{"compound": "Al2GeSe", "space_group": "I-42d", "system": "(110) face, 6.1 Å thick", "method": "LDA", "remark": "doubtful: it includes the strain energy of another functional's geometry", "surface energy [J/m2]": 0.82}
{"compound": "YNb2Pd9", "space_group": "P4/mmm", "system": "neutral Nb vacancy, 24-atom cell, from the pure elements", "method": "PET-OMat-S (machine-learned potential)", "defect formation energy [eV]": 1.28}
{"compound": "Li4SrBi2", "space_group": "R-3m", "system": "(11-20) surface, 11.9 Å film", "method": "HSE12+SOC", "ionization energy [eV]": 3.82}
{"compound": "ScBiS3", "space_group": "P21/m", "system": "(100) surface, 18.3 Å film", "method": "GGA-PBEsol", "electron affinity [eV]": 5.89}